Formula & Symmetry & Case & Functional & Calculated bandgap energy [eV] & measured \\
\hline
BaTeSe2 & P4mm & +2% biaxial strain in the (001) plane & HSE03 & 0.00 & - \\
Bi$_{2}$GeO$_{5}$ & Cmc2$_{1}$, #36 & - & LDA & 2.37 & Bi2GeO5 (orthorhombic, Cmc21): optical gap = 3.35 eV (powder, nanostructure, from absorption edge near 370 nm, nanosheet microflowers, UV-vis diffuse reflectance) \\
β-Y$_{2}$Si$_{2}$O$_{7}$ & - & +1% biaxial strain parallel to (001) & HSE06 & 6.46 & - \\
chalcopyrite CdGeP$_{2}$ & I-42d, #122 & under uniaxial strain of -1.5% in the [001] direction, other dimensions fixed & DD-RSH-CAM & 1.74 & unstrained CdGeP2 (I-42d): band gap = 1.8 eV (0 K) \\